Calculated properties

1. a-InGaZnO4 (cooling rate 270 K/ps), In atom (bonded to 6 O at 2.08 to 2.40 Å), pristine, quenched model 6: r²SCAN with semicore states (remark: such values missed their lab check, which had only other elements; a learned potential made the glass; the sign means little, as η is near 1) ¹¹⁵In nuclear quadrupole coupling constant (C_Q) 220 MHz